Simulation summary

We ran r²SCAN+rVV10 on the reaction O-SiMe2(NMe2)* + H → O-SiMe2* + HNMe2 (ligand's removal by a hydrogen atom; following O-H* + SiMe2(NMe2)2 → O-SiMe2(NMe2)* + HNMe2; the grafted Si is bonded to one O of the surface) on α-cristobalite SiO2(101) with 4.9 single silanols per nm² (1.63 nm² cell) (remark: the saddle covers only part of the step) and found that its Bader charge on the reacting Si atom in the transition state is 3.10 e, its Bader charge on the reacting N atom in the transition state is -1.37 e and its Bader charge on the reacting H atom in the transition state is 0.00 e.

When the reaction [C2H3O2]* + WF6 → F* + [C2H3O2]WF5 at a full inhibitor layer of acetic acid (bound by AcOH + NH2* → C2H3O2* + NH3; 4.3 per nm²), less one molecule per cell, on a-Si3N4 with 4.3 NH2/nm² and 4.3 NH/nm² (cell footprint 1.16 nm²) is calculated with r²SCAN+rVV10 (remark: an unconfirmed saddle; one patch of a glass that a learned potential made; the slab has a lower form), the Bader charge on the reacting Si atom in the transition state is 3.20 e, the Bader charge on the reacting O atom in the transition state is -1.24 e, the Bader charge on the reacting W atom in the transition state is 3.34 e and the Bader charge on the reacting F atom in the transition state is -0.82 e.